Simulation summary

Within DFT-HSE06, a silicon dangling bond back-bonded to three O atoms with an F atom added, near the interface of SiO2 on silicon(001) (model 2) (2.6 Å into the amorphous SiO2 from interface 1) (remark: one site in one model; its depth differs with its charge; the site was built around H, so may be tight; a lower structure may be missing; not checked against measurements) is found to have a binding energy (positive if bound) relative to interstitial F 5.4 Å into the amorphous SiO2 (Fermi level at the VBM of Si) of 4.46 eV.